DFT results

PBE+D3(BJ) run on monoclinic ScAgI4 [P2/m, no. 10] finished: bulk modulus = 17 GPa
DFT (PBEsol) run on orthorhombic SnGeSi2O8 [Pmmm, no. 47] finished: mean electron mass = 0.29 m_e